First-principles data

1. In4Ge4Te3S (space group Pm, #6): PET-OMat-S+D3(BJ) (machine-learned potential) min. optical phonon freq. at Γ (imag. as negative) 30.26 cm^-1
2. MgIrAgIn (space group F-43m, #216): DFT-PBEsol average DOS within approximately ±0.4 eV of the Fermi level 0.395 states/eV per atom
3. C16H6Cl2N4 (space group P21/c, #14), at a pressure of 1 GPa: DFT (LDA) CBM effective mass 1.72 m_0
4. Gd3Co2Zn (space group P4/mmm, #123): DFT-HSE06 volume per atom 22 Å³/atom
5. Ge6H14O5 (space group C2, #5), at a pressure of 3 GPa: HSE06+D3 calculated band gap Eg 4.5 eV
6. C8H18N2Se4 (space group C2/m): DFT (LDA) calculated band gap Eg 1.3 eV
7. Fe2TlTe3 (space group Cmcm, #63), up-down-up-down spin configuration: DFT-PBEsol calculated band gap Eg 0.0 eV
8. Ca2CoZnO6 (space group C2/m, #12): DFT-r2SCAN net magnetic moment μ 0.3 μB/atom